Computed values

Formula & Case & Theory & Remark & Result \\
\hline
fluorine incorporated in place of oxygen in an amorphous oxide of In, Ga and Zn in the atomic ratio 1:3:2 & charge +1, as a fluoride ion, with F bonded to Ga at 1.87 Å, Ga at 1.90 Å & r2SCAN & a learned potential made the glass & ω_max of the defect (harmonic, host fixed) 520 cm⁻¹; Bader charge q_Bader of that F -0.77 e \\
substitutional F at the O site in amorphous InGaZnO₄ quenched at 3 K/ps & charge +1, as a fluoride ion, with F bonded to In at 2.23 Å, Zn at 2.24 Å, In at 2.30 Å & r2SCAN & a learned potential made the glass & ω_max of the defect (harmonic, host fixed) 337 cm⁻¹; Bader charge q_Bader of that F -0.80 e \\
interstitial Cl in amorphous In-Ga oxide (In:Ga = 1:2) & charge -1, as a chloride ion, with Cl bonded to In at 2.50 Å, In at 2.77 Å & r2SCAN & a learned potential made the glass & ω_max of the defect (harmonic, host fixed) 302 cm⁻¹; Bader charge q_Bader of that Cl -0.66 e \\
one added water molecule (whole or as two hydroxyls) in amorphous Ga-Zn oxide (Ga:Zn = 1:1) & charge 0, as two hydroxyls, with O bonded to Zn at 2.01 Å, Zn at 2.04 Å, Zn at 2.07 Å, and O bonded to Zn at 1.95 Å, Zn at 1.97 Å, Zn at 2.15 Å & r2SCAN & a learned potential made the glass & ω_max of the defect (harmonic, host fixed) 3740 cm⁻¹; mean q_Bader of that O -1.25 e \\
a-In-Ga-Zn-O (In:Ga:Zn = 1:2:1) containing an Cl_i defect & charge -1, as a chloride ion, with Cl bonded to Zn at 2.30 Å, In at 2.82 Å & r2SCAN & a learned potential made the glass & ω_max of the defect (harmonic, host fixed) 296 cm⁻¹; Bader charge q_Bader of that Cl -0.70 e \\
O interstitial in amorphous Ga-Zn-O (Ga:Zn = 5:1) & charge -2, as an oxide ion, with O bonded to Ga at 1.84 Å, Ga at 1.87 Å, Ga at 1.93 Å & r2SCAN & a learned potential made the glass & ω_max of the defect (harmonic, host fixed) 698 cm⁻¹; Bader charge q_Bader of that O -1.32 e \\